{"compound": "amorphous Ga-Zn oxide (Ga:Zn = 1:5)", "system": "Zn atom (with a share of the trapped electrons; neighbours O at 1.95 and 2.13 Å; H at 1.64 Å; nearest metal Zn at 2.40 Å; 1.6 Å from the defect) at an O vacancy holding one H (charge -1; as H on metal; the missing O was bonded to 1 Ga and 3 Zn; nearest metals Zn at 1.6 Å, Zn at 2.2 Å, Zn at 2.2 Å, Ga at 2.3 Å and Zn at 3.3 Å)", "method": "HSE06 ΔSCF on r²SCAN geometries", "remark": "not checked against measurements; a learned potential made the glass; it may ionize in a larger cell; metals trap two of the electrons, and in HSE06 such forms are almost never as stable as charge +1; without the cell's charged background, about 0.2 eV higher per unit of positive charge", "Zn 2p core-level shift (CLS) from the mean Zn binding energy in the pristine film [eV]": 0.10}
{"compound": "alpha-alumina", "space_group": "R-3c", "system": "lanthanum–fluorine complex (La_Al–F_O), charge 0, spin 1/2, about C1 symmetry", "method": "r²SCAN on HSE06 geometries", "remark": "this charge is never the stable one", "total spin population on the Al atoms [electrons]": 0.41, "total spin population on the F atoms [electrons]": 0.12, "total spin population on the La atoms [electrons]": 0.21, "total spin population on the O atoms [electrons]": 0.26}
{"compound": "α-cristobalite SiO2(101) with a single-silanol surface concentration of 4.9 × 10¹⁴ cm⁻²", "system": "reaction O-Sn(NMe2)(OH)2* + H2O → O-Sn(OH)3* + HNMe2 (co-reactant's ligand exchange; following O-H* + Sn(NMe2)4 → O-Sn(NMe2)3* + HNMe2 and then O-Sn(NMe2)3* + H2O → O-Sn(NMe2)2(OH)* + HNMe2 and then O-Sn(NMe2)2(OH)* + H2O → O-Sn(NMe2)(OH)2* + HNMe2; the grafted Sn is bonded to one O of the surface), 1.63 nm² cell", "method": "rev-vdW-DF2//r²SCAN+rVV10", "remark": "r2SCAN+rVV10 missed its lab check on barriers", "reaction barrier with respect to the adsorbed initial state [eV]": 0.18, "ΔE‡ relative to separated reactants [eV]": -0.47, "reverse barrier height measured from the adsorbed product state [eV]": 0.77, "overall ΔE‡ including the desorption step (greatest rise from any state to any that follows it) [eV]": 1.20}
{"compound": "the reaction CFO* → CF* + O* on Pt(111)", "method": "rev-vdW-DF2", "remark": "this method missed its lab check", "energy barrier for the surface reaction from the adsorbed initial state [eV]": 2.26}
{"compound": "TaN", "space_group": "P-62m", "system": "Co migration by the vacancy mechanism, on Ta's site, paired with a vacancy of Ta, rich limits set by the pure elements or spontaneous vacancies, ignoring other compounds", "method": "PBEsol on r²SCAN geometries", "remark": "the same calculation in r2SCAN missed its lab check; may not be converged with the cell's size; a lower path may be missing; diffusion in real samples may be far faster", "activation energy for diffusion including vacancy formation in the tantalum-rich limit [eV]": 6.65, "activation energy for diffusion including vacancy formation in the nitrogen-rich limit [eV]": 3.96}
{"compound": "In-Ga-Zn oxide (amorphous, 4:1:1 metal atomic ratio)", "system": "O atom (bonded to 2 In and 2 Zn; 3.68 Å from the defect) at an O vacancy with one H 3.6 Å away (charge -1; as H on metal; the missing O was bonded to 2 In, 1 Ga and 1 Zn; the metals nearest to the vacant site are Zn at 1.8 Å, In at 1.8 Å, Zn at 2.5 Å, In at 2.7 Å and In at 3.5 Å)", "method": "HSE06 on r²SCAN geometries", "remark": "such values missed their lab check; a learned potential made the glass; it may ionize in a larger cell; metals trap two of the electrons, and in HSE06 such forms are almost never as stable as charge +1", "C_Q (e²qQ/h) of ¹⁷O [MHz]": 2.01}
{"compound": "Mo(110) slab with a p(2×1) array of O adatoms in threefold-coordinated hollows (½ monolayer)", "system": "surface Mo atom (bonded to O and 10 Mo, and to 2 O of the adsorbate; 1.0 Å below the adsorbate-free surface's top heavy atom) beside reacted 2,2,6,6-tetramethyl-3,5-heptanedione (enol) (split into C11H19O2 (on Mo) and H (on O)), coverage 0.55 per nm²", "method": "r²SCAN ΔSCF on r²SCAN+rVV10 geometries", "remark": "its lab check passed, but had no case like this; other products may be lower", "binding energy of the Mo 3d5/2 photoemission line (zero at the Fermi level, calibrated using one measured line) [eV]": 228.41, "XPS chemical shift of Mo 3d5/2 from the substrate component [eV]": 0.51, "initial-state component of the Mo 3d5/2 binding energy shift with respect to the substrate line [eV]": 0.62, "final-state contribution to the Mo 3d5/2 core-level shift relative to the substrate peak [eV]": -0.11}
{"compound": "diamond cubic silicon", "system": "lithium–gold complex (Li_i–Au_Si), charge +1, spin 3/2, about C3v symmetry, nucleus: Si with 4 Si at 2.35 to 2.36 Å, 5.86 Å from the atom with the most spin, mean of 3 alike", "method": "r²SCAN on HSE06 geometries", "remark": "the ground state is unsure; the isotropic part lacks core polarization", "A_iso(²⁹Si) [MHz]": -6.68, "anisotropic ²⁹Si hyperfine constant b (A∥ = a + 2b) [MHz]": -1.77}
{"compound": "zincite (zinc oxide)", "system": "sulfur–nitrogen complex (S_O–N_O), charge -1, C1 symmetry, local vibrational mode: the 2nd highest of 4", "method": "RPBE at r²SCAN's lattice", "remark": "its lab check passed, but had no case like this", "ω_harm [cm^-1]": 636}
{"compound": "hexagonal lanthanum oxide", "system": "zinc replacing lanthanum, charge 0, spin 1/2, about Cs symmetry, nucleus: La with 7 O at 2.32 to 2.84 Å, 5.28 Å from the atom with the most spin, mean of 2 alike", "method": "HSE06", "remark": "a lower, rearranged state exists; the isotropic part lacks core polarization", "¹³⁹La Fermi contact hyperfine coupling [MHz]": 2.12, "anisotropic HF constant b of ¹³⁹La (defined by A∥ = a + 2b) [MHz]": 0.82}
{"compound": "reaction Cu(P(CH3)3)(acac)* → Cu(CH3C(O)CHC(CH2)O)(P(CH3)3)* + H* on Al-terminated θ-CuAl2(001) precovered with 2.7 CH3CH(CH2)CH3 per nm²", "system": "1.83 nm² cell, acac: acetylacetonate", "method": "rev-vdW-DF2", "remark": "this method missed its lab check on clean surfaces' barriers; the surface itself rearranges; the layer rearranges into a higher form than its reference, and a lower one may exist; the search may have missed a lower arrangement of the layer", "apparent activation energy relative to the gas-phase reactant [eV]": -1.88, "difference in gas-referenced transition-state energy between the covered and clean surfaces (covered − clean) [eV]": 0.09}
{"compound": "conversion of adsorbed CH3OH to adsorbed CH2OH plus adsorbed hydrogen on Ru(0001) covered beforehand by 1.3 COD per nm²", "system": "1.59 nm² cell, cod: 1,5-cyclooctadiene", "method": "harmonic transition-state theory on rev-vdW-DF2", "remark": "this method missed its lab check on clean surfaces' barriers", "log10 of the forward rate constant in s⁻¹ at 200 °C": 5.6, "log10 of the forward rate constant in s⁻¹ at 300 °C": 6.7, "log10 of the forward rate constant in s⁻¹ at 400 °C": 7.5, "lg(k_rev/s⁻¹) at 300 °C, site-normalised, unit coverages": 4.2}